{"formula": "PtSbAs", "sg": "P21/c", "case": "(100) surface, 12.5 Å film", "xc": "HSE06", "calculated band-gap energy [eV]": 0.0}
{"formula": "Hf2CSn", "sg": "R3m, rhombohedral", "case": "(11-20) slab, slab thickness = 8.2 Å", "xc": "HSEsol", "calculated band-gap energy [eV]": 0.0}
{"formula": "NiNb2S6", "sg": "C2/m, monoclinic", "case": "2D sheet, layer count 2", "xc": "HSE06", "calculated band-gap energy [eV]": 0.0}
{"formula": "HfFeIrGa", "sg": "F-43m, cubic", "case": "(110) slab, slab thickness = 6.5 Å", "xc": "HSE06", "calculated band-gap energy [eV]": 0.0}
{"formula": "Hf3Pt2PdZnIn2", "sg": "Amm2, orthorhombic", "case": "(010) slab, slab thickness = 19.3 Å", "xc": "HSE06", "calculated band-gap energy [eV]": 0.0}
{"formula": "CrNiP", "sg": "Pnma", "case": "(001) surface, 10.0 Å film", "xc": "HSE06", "remark": "not the ground state", "calculated band-gap energy [eV]": 0.0}
{"formula": "Fe5Pt2Pd2Ni", "sg": "P4mm, tetragonal", "case": "(110) slab, slab thickness = 3.7 Å", "xc": "HSE06", "calculated band-gap energy [eV]": 0.0}
{"formula": "Zr4Ru", "sg": "R-3m", "xc": "HSE03", "calculated band-gap energy [eV]": 0.0}
{"formula": "Y2BiTe", "sg": "R-3m, rhombohedral", "case": "(11-20) slab, slab thickness = 10.9 Å", "xc": "AM05", "calculated band-gap energy [eV]": 0.0}
{"formula": "Zr4Ag", "sg": "I4/m, tetragonal", "case": "(110) slab, slab thickness = 10.0 Å", "xc": "PBEsol", "calculated band-gap energy [eV]": 0.0}
{"formula": "low cristobalite (SiO2)", "case": "(001) slab, slab thickness = 8.8 Å", "xc": "r2SCAN", "calculated band-gap energy [eV]": 4.3, "lab value": "bulk SiO2 (amorphous, fused silica): band gap = 9.0 eV (298 K)"}
{"formula": "Ti6InGaSe", "sg": "F-43m, cubic", "xc": "WC", "calculated band-gap energy [eV]": 0.2}
{"formula": "Al2SnI6", "sg": "R3, rhombohedral", "xc": "GW (G0W0@PBEsol)", "calculated band-gap energy [eV]": 3.2}
{"formula": "Ta3Si", "sg": "I-4, tetragonal", "xc": "LDA", "calculated band-gap energy [eV]": 0.0, "lab value": "Ta3Si (A15, Pm-3n): band gap = 0 eV (a metal, no gap)"}
{"formula": "SnBr2", "sg": "P-3m1, trigonal", "xc": "HSE06", "calculated band-gap energy [eV]": 2.6, "lab value": "SnBr2 (Pnma): band gap = 3.4 eV"}
{"formula": "Hf2ZrNi", "sg": "P4/mmm", "case": "(110) surface, 4.5 Å film", "xc": "HSE06", "calculated band-gap energy [eV]": 0.0}